DFT results

## (2×1) phase of H-covered Si(001), band of the bend of GeH bonded to B, Ge and two Si (mixed with the Ge-B stretch of BH2 bonded to two Ge; 2 modes per cell) at the reacting site after the step BH3(g) + H* → BH2* + H2(g) (at a surface Ge atom next to Ge), cell area 2.4 nm²
rev-vdW-DF2 results
remark: not checked against measurements; the product may have lower forms
out-of-plane IR intensity per cell: 0.5 km/mol

## α-cristobalite SiO2(101) with 4.9 single silanols per nm², Ni atom (in C3NiO3; bonded to 3 C, and to O of the surface) of the adsorbed product of the step Ni(CO)4 → Ni(CO)3* + CO, coverage 0.61 per nm²
r2SCAN on r2SCAN+rVV10 geometries results
remark: the product may have lower forms
Bader charge on Ni in the ground state: 0.57 e
net Bader charge of the core-ionized nickel atom, core-hole charge included: 0.68 e
gain in QTAIM electron population of the adsorbate due to the core hole (exaggerates the charge transfer): 0.08